Computed values

Crystal  Space group  Case  Functional  Remark  Result
CaGaH5  P21  +3% biaxial strain in the (001) plane, other dimensions held  DD-r2SCANH+SOC  -  computed E_g 4.38 eV
ordered GaP0.625Sb0.375  Pm  -  r²SCAN  -  average volume per atom 23.2 Å³ per atom
AsIn4NP2  P-4m2  -  CAM-B3LYP  -  computed E_g 2.83 eV
Nb2W  I4/mmm  -  r²SCAN  -  computed E_g 0.00 eV
AsGa4N2Sb  Pmm2  -  HSE06  -  computed E_g 0.00 eV
Mo7Ta  Cmmm  -  LDA  -  N(E) within ~0.2 eV of E_F 0.584 states/eV per atom
MgTiF6  Fm-3m  -  DD-RSH-CAM  -  computed E_g 11.54 eV
As4BiO16Sc3  P2  -  r²SCAN  doubtful: two programs disagree under PBEsol  computed E_g 3.81 eV